Simulation summary

We ran LAK on r²SCAN geometries on a Zn atom (bonded to 4 O; 3.17 Å from the defect) at an O vacancy holding one H (charge +1; as H on metal; the missing O was bonded to 3 In; nearest metals In at 1.9 Å, In at 2.1 Å, In at 2.1 Å, Zn at 3.2 Å and Zn at 3.4 Å) in low-density a-InGaZnO4 model with ρ = 4.75 g·cm⁻³ (remark: such values missed their lab check; a learned potential made the glass) and found that its zinc-67 quadrupolar coupling C_Q is 28.2 MHz.